Computed values

zinc-blende carborundum, hafnium-for-carbon substitution, uncharged defect, hafnium relaxed away from the ideal site, effectively an interstitial with an adjacent vacancy; HSE06 (partly with r²SCAN force constants) + T-matrix and Boltzmann transport (remark: the same calculation in r2SCAN missed its lab check; may not be converged in the phonon mesh; from a small supercell, whose images affect the defect strongly); lattice heat conductivity for 1 × 10¹⁷ defects per cubic centimetre at 300 K: 535 W m-1 K-1; κL at 300 K with 1 × 10¹⁸ defects/cm³: 497 W m-1 K-1; lattice thermal conductivity (LTC) with 1 × 10^19 defects/cm^3 at T = 300 K: 341 W m-1 K-1; lattice thermal conductivity (LTC) with 1 × 10^20 defects/cm^3 at T = 300 K: 125 W m-1 K-1